Computed values

r2SCAN molecular dynamics gives a recoiling Al atom in AlAs (F-43m) (bonded to 4 As, 144-atom cell at 0 K, kicked about 3° off [100], 53° from pointing at a bonded neighbour, on a line that passes 1.8 Å from the As atom 4.3 Å ahead) (remark: not checked against measurements; from the kinematics of one head-on collision with a free atom) a minimum Xe ion energy to give the threshold recoil (for any lasting damage) of 41.9 eV and a minimum electron energy to give the threshold recoil (for any lasting damage) of 237 keV.

r2SCAN molecular dynamics gives a primary knock-on antimony atom in AlSb (F4̄3m) (bonded to 4 Al, 144-atom cell at 0 K, kicked along [1 0.08 0.09], 55° from pointing at a bonded neighbour, on a line that passes 1.6 Å from the Al atom 4.9 Å ahead) (remark: not checked against measurements; from the kinematics of one head-on collision with a free atom) a minimum Xe ion energy to give the threshold recoil (for any lasting damage) of 13.7 eV and a minimum electron energy to give the threshold recoil (for any lasting damage) of 508 keV.